DFT results

## Ni₅Pd₂Co (space group Immm)
PBEsol results
net spin moment: 0.7 μB/atom

## RhTiAs (space group Pnma)
optPBE-vdW results
remark: doubtful: the average over energy may be far from the value at the Fermi level itself, and can even change the other way
N(E) within ~0.4 eV of EF: 0.484 states/eV per atom

## beta-ZrBaF₆
SCAN+rVV10 results
calculated energy band gap: 7.2 eV

## UAsS (space group I4/mmm)
PBEsol results
cell parameter a: 3.820 Å
c: 15.67 Å
ρ_calc: 10.02 g cm⁻³
average nearest-neighbor distance ⟨dNN⟩: 2.714 Å
smallest interatomic separation: 2.701 Å
observed: UAsS (PbFCl type, P4/nmm): density = 9.326 g/cm³ (X-ray diffraction)

## NiTaTe₂ (space group Pmna), neutral interstitial tantalum (Taᵢ), cell size N_atoms = 32
HSE06 results
N(E) within ~0.4 eV of EF: 0.302 states/eV per atom

## K₂SiP₂ (space group Ibam), indium replacing silicon (In_Si), 1/6 substitution
r2SCAN results
cell parameter a: 6.917 Å
b-axis lattice constant: 13.00 Å
c: 6.221 Å
average nearest-neighbor distance at the 4-coordinate dopant site: 2.567 Å
volumetric strain based on volume per atom: 2.948 %

## In₅AgY (space group P4/mmm)
r2SCAN+SOC results
N(E) within ~0.4 eV of EF: 0.390 states/eV per atom

## Al₆PtY₂Ge₄ (space group R3̄m), neutral platinum vacancy defect (Vac_Pt), 52-atom supercell, referenced to the pure elements
r2SCAN+SOC results
remark: doubtful: it includes the strain energy of another functional's geometry
formation enthalpy: 5.0 eV

## RuCr₈ (space group I4/mmm), (110) facet, 18.1 Å thick
LDA results
N(E) within ~0.2 eV of EF: 1.117 states/eV per atom

## RhRuMgSi (space group F4̄3m), (110) facet, 6.3 Å thick
r2SCAN results
average nearest-neighbor distance ⟨dNN⟩: 2.501 Å
z_max − z_min of the slab's atomic positions: 5.042 Å
smallest interatomic separation: 2.460 Å

## GeI₂ (space group P6₃mc), 2D sheet, thickness of 2 layers
rev-vdW-DF2 results
ionization potential: 5.8 eV

## Sc₇HfAs₄ (space group I4̄2m)
PBEsol results
remark: doubtful
N(E) within ~0.4 eV of EF: 0.764 states/eV per atom
ΔE_mix vs. P4/nmm Sc₂As and P4/nmm Hf₂As: -0.115 meV/atom